Formula; Case; Functional; Remark; Result
amorphous In-Ga-Zn oxide (In:Ga:Zn = 1:3:2); "O atom (bonded to 2 Ga and 1 Zn; 2.48 Å from the defect) at an O vacancy holding one H (charge -1; as H on metal; the missing O was bonded to 2 Ga and 1 Zn; nearest metals Ga at 1.5 Å, Ga at 1.7 Å, Zn at 2.3 Å, Ga at 3.2 Å and Ga at 3.3 Å)"; LAK on r2SCAN geometries; "such values missed their lab check; a learned potential made the glass; metals trap two of the electrons, and in HSE06 such forms are almost never as stable as charge +1"; oxygen-17 quadrupolar coupling C_Q 4.77 MHz
amorphous In-Ga oxide (In:Ga = 1:1); O atom (bonded to 3 In at 2.07 to 2.19 Å), defect-free, quenched sample 5; LAK on r2SCAN geometries; "such values missed their lab check; a learned potential made the glass"; oxygen-17 quadrupolar coupling C_Q 5.25 MHz
amorphous In-Ga-O with In:Ga = 2:1; "O atom (bonded to 3 In and 1 Ga; 3.02 Å from the defect) at an O vacancy holding one H (charge +1; as H on metal; the missing O was bonded to 3 In and 1 Ga; nearest metals In at 2.2 Å, In at 2.2 Å, In at 2.2 Å, Ga at 2.3 Å and Ga at 4.0 Å)"; HSE06 on r2SCAN geometries; "such values missed their lab check; a learned potential made the glass"; oxygen-17 quadrupolar coupling C_Q -2.16 MHz
amorphous In-Ga-O with In:Ga = 1:2; "O atom (bonded to 3 Ga; 3.39 Å from the defect) at interstitial H (charge +1; as a hydroxyl; nearest metals Ga at 2.6 Å, Ga at 2.6 Å, Ga at 2.7 Å, Ga at 3.1 Å and In at 3.3 Å)"; HSE06 on r2SCAN geometries; "such values missed their lab check; a learned potential made the glass; includes a lasting rearrangement of the glass"; oxygen-17 quadrupolar coupling C_Q 5.77 MHz
amorphous Ga-Zn oxide (Ga:Zn = 2:1); "O atom (bonded to 3 Ga; 3.71 Å from the defect) at an O vacancy holding one H (charge +1; as H on metal; the missing O was bonded to 3 Ga; nearest metals Ga at 1.6 Å, Ga at 2.7 Å, Ga at 3.2 Å, Ga at 3.4 Å and Zn at 3.4 Å)"; r2SCAN; "such values missed their lab check; a learned potential made the glass"; "oxygen-17 quadrupolar coupling C_Q 5.89 MHz; EFG tensor asymmetry 0.47"
amorphous In-Zn-O with In:Zn = 2:1; "O atom (bonded to 3 In; 2.51 Å from the defect) at an O vacancy (charge +2; the missing O was bonded to 3 In and 1 Zn; nearest metals Zn at 2.0 Å, In at 2.4 Å, In at 2.5 Å, In at 2.6 Å and In at 3.3 Å)"; HSE06 on r2SCAN geometries; "such values missed their lab check; a learned potential made the glass; the sign means little, as η is near 1"; oxygen-17 quadrupolar coupling C_Q 4.06 MHz
amorphous In-Zn-O with In:Zn = 5:1; "O atom (bonded to 3 In; 2.98 Å from the defect) at an O vacancy holding two H (charge 0; as two H on metals; the missing O was bonded to 3 In; nearest metals In at 2.0 Å, In at 2.3 Å, In at 2.5 Å, Zn at 2.9 Å and In at 3.4 Å)"; HSE06 on r2SCAN geometries; "such values missed their lab check; a learned potential made the glass"; oxygen-17 quadrupolar coupling C_Q 6.06 MHz
amorphous In-Zn-O with In:Zn = 1:2; "O atom (bonded to 3 In; 3.57 Å from the defect) at an O vacancy (charge +2; the missing O was bonded to 3 In and 1 Zn; nearest metals In at 2.2 Å, Zn at 2.2 Å, In at 2.5 Å, In at 2.5 Å and Zn at 3.2 Å)"; LAK on r2SCAN geometries; "such values missed their lab check; a learned potential made the glass; includes a lasting rearrangement of the glass"; oxygen-17 quadrupolar coupling C_Q 4.56 MHz
amorphous Ga-Zn-O with Ga:Zn = 1:1; O atom (bonded to 2 Ga and 2 Zn at 1.90 to 2.00 Å), defect-free, quenched sample 4; LAK on r2SCAN geometries; "such values missed their lab check; a learned potential made the glass"; oxygen-17 quadrupolar coupling C_Q 1.58 MHz
amorphous InGaZnO_x (In/Ga/Zn molar ratio 1/3/6); O atom (bonded to 1 In, 1 Ga and 2 Zn at 1.91 to 2.24 Å), defect-free, quenched sample 5; LAK on r2SCAN geometries; "such values missed their lab check; a learned potential made the glass"; oxygen-17 quadrupolar coupling C_Q -3.86 MHz
amorphous In-Zn-O with In:Zn = 1:5; "O atom (bonded to 1 In and 3 Zn; 2.93 Å from the defect) at an O vacancy (charge 0; the missing O was bonded to 2 In and 2 Zn; nearest metals Zn at 1.7 Å, In at 1.9 Å, In at 2.3 Å, Zn at 2.3 Å and Zn at 2.9 Å)"; r2SCAN; "such values missed their lab check; a learned potential made the glass; it may ionize in a larger cell"; "oxygen-17 quadrupolar coupling C_Q -1.89 MHz; EFG tensor asymmetry 0.82"
amorphous In-Zn-O with In:Zn = 1:3; O atom (bonded to 4 Zn at 1.89 to 2.02 Å), defect-free, quenched sample 6; LAK on r2SCAN geometries; "such values missed their lab check; a learned potential made the glass"; oxygen-17 quadrupolar coupling C_Q -2.46 MHz
amorphous InGaZnO_x (In/Ga/Zn molar ratio 1/4/1); "O atom (bonded to 3 Ga; 2.86 Å from the defect) at an O vacancy holding one H (charge +1; as H on metal; the missing O was bonded to 2 Ga and 1 Zn; nearest metals Zn at 1.6 Å, Ga at 1.7 Å, Ga at 3.1 Å, Ga at 3.1 Å and Ga at 3.3 Å)"; LAK on r2SCAN geometries; "such values missed their lab check; a learned potential made the glass"; oxygen-17 quadrupolar coupling C_Q 4.53 MHz
amorphous InGaZnO_x (In/Ga/Zn molar ratio 3/1/1); "O atom (of a hydroxyl; neighbours Zn at 1.97 Å (which has 4 O), In at 2.17 Å (6 O), In at 2.60 Å (6 O); H at 0.975 Å; 0.98 Å from the defect) at interstitial H (charge -1; as a hydroxyl; nearest metals Zn at 2.4 Å, In at 2.6 Å, Ga at 2.6 Å, In at 2.7 Å and In at 2.9 Å)"; r2SCAN; "such values missed their lab check; a learned potential made the glass; metals trap two of the electrons, and in HSE06 such forms are almost never as stable as charge +1; includes a lasting rearrangement of the glass"; "oxygen-17 quadrupolar coupling C_Q -5.16 MHz; EFG tensor asymmetry 0.24"
amorphous InGaZnO_x (In/Ga/Zn molar ratio 5/1/6); O atom (bonded to 1 In and 3 Zn at 1.95 to 2.14 Å), defect-free, quenched sample 5; LAK on r2SCAN geometries; "such values missed their lab check; a learned potential made the glass"; oxygen-17 quadrupolar coupling C_Q -1.73 MHz
amorphous form of Ga2O3; "O atom (neighbours Ga at 1.87 Å (which has 4 O), Ga at 1.94 Å (6 O), Ga at 1.94 Å (3 O); 2.71 Å from the defect) at interstitial H (charge -1; as H on metal; nearest metals Ga at 1.5 Å, Ga at 2.6 Å, Ga at 3.4 Å, Ga at 3.4 Å and Ga at 3.5 Å)"; LAK on r2SCAN geometries; "such values missed their lab check; a learned potential made the glass; usually not the lowest form at this charge"; "oxygen-17 quadrupolar coupling C_Q 6.10 MHz; EFG tensor asymmetry 0.35"
amorphous In-Ga-O with In:Ga = 1:5; "O atom (bonded to 1 In and 2 Ga; 3.79 Å from the defect) at an O vacancy holding two H (charge +2; as one H on metal and a hydroxyl; the missing O was bonded to 1 In and 2 Ga; nearest metals Ga at 1.8 Å, Ga at 1.9 Å, In at 2.5 Å, Ga at 3.2 Å and Ga at 3.6 Å)"; HSE06 on r2SCAN geometries; "such values missed their lab check; a learned potential made the glass"; oxygen-17 quadrupolar coupling C_Q 5.16 MHz
amorphous InGaZnO_x (In/Ga/Zn molar ratio 2/3/1); "O atom (bonded to 1 In and 2 Zn; 3.30 Å from the defect) at an O vacancy (charge 0; the missing O was bonded to 1 In, 1 Ga and 2 Zn; nearest metals Ga at 1.3 Å, Zn at 1.8 Å, Zn at 1.9 Å, In at 2.4 Å and In at 3.3 Å)"; HSE06 on r2SCAN geometries; "such values missed their lab check; a learned potential made the glass"; oxygen-17 quadrupolar coupling C_Q 4.53 MHz
amorphous InGaZnO_x (In/Ga/Zn molar ratio 10/1/1); "O atom (bonded to 3 In and 1 Ga; 3.76 Å from the defect) at an O vacancy holding two H (charge 0; as two H on metals; the missing O was bonded to 2 Ga and 1 Zn; nearest metals Ga at 1.6 Å, Ga at 2.1 Å, Zn at 2.1 Å, Ga at 3.2 Å and In at 3.5 Å)"; r2SCAN; "such values missed their lab check; a learned potential made the glass; includes a lasting rearrangement of the glass; the sign means little, as η is near 1"; "oxygen-17 quadrupolar coupling C_Q -2.43 MHz; EFG tensor asymmetry 0.96"
amorphous Ga-Zn-O with Ga:Zn = 1:2; "O atom (bonded to 1 Ga and 2 Zn; 3.85 Å from the defect) at an O vacancy (charge +2; the missing O was bonded to 3 Zn; nearest metals Zn at 2.1 Å, Zn at 2.7 Å, Zn at 2.7 Å, Ga at 3.2 Å and Zn at 3.3 Å)"; LAK on r2SCAN geometries; "such values missed their lab check; a learned potential made the glass; includes a lasting rearrangement of the glass"; oxygen-17 quadrupolar coupling C_Q 3.29 MHz
amorphous InGaZnO_x (In/Ga/Zn molar ratio 3/2/1); "O atom (bonded to 1 In and 2 Ga; 2.77 Å from the defect) at an O vacancy (charge 0; the missing O was bonded to 2 In and 1 Ga; nearest metals In at 1.7 Å, In at 1.9 Å, Ga at 2.6 Å, Ga at 3.1 Å and Ga at 3.4 Å)"; HSE06 on r2SCAN geometries; "such values missed their lab check; a learned potential made the glass"; oxygen-17 quadrupolar coupling C_Q 6.14 MHz
amorphous form of In2O3; O atom (bonded to 4 In at 2.09 to 2.26 Å), defect-free, quenched sample 6; LAK on r2SCAN geometries; "such values missed their lab check; a learned potential made the glass"; oxygen-17 quadrupolar coupling C_Q 2.02 MHz
amorphous Ga-Zn oxide (Ga:Zn = 5:1); "O atom (bonded to 2 Ga and 2 Zn; to 2 Ga and 1 Zn without the defect; 2.91 Å from the defect) at interstitial H (charge -1; as H on metal; nearest metals Ga at 1.7 Å, Zn at 1.7 Å, Ga at 3.0 Å, Ga at 3.1 Å and Ga at 3.2 Å)"; r2SCAN; "such values missed their lab check; a learned potential made the glass; usually not the lowest form at this charge; includes a lasting rearrangement of the glass"; "oxygen-17 quadrupolar coupling C_Q -3.73 MHz; EFG tensor asymmetry 0.67"
amorphous InGaZnO_x (In/Ga/Zn molar ratio 1/2/1); "O atom (bonded to 1 In, 1 Ga and 1 Zn; 2.70 Å from the defect) at an O vacancy (charge +2; the missing O was bonded to 1 In, 2 Ga and 1 Zn; nearest metals In at 2.2 Å, Ga at 2.3 Å, Ga at 2.3 Å, Zn at 2.4 Å and Ga at 3.2 Å)"; HSE06 on r2SCAN geometries; "such values missed their lab check; a learned potential made the glass; includes a lasting rearrangement of the glass"; oxygen-17 quadrupolar coupling C_Q 6.07 MHz